## HBr-adsorbed GaN(10-10) (surface density 6.1 HBr nm⁻², no preadsorbed species), cell area 0.99 nm²
r2SCAN+rVV10 results
shift of the vacuum level from the unmodified surface (against the potential deep in the slab): 1.48 eV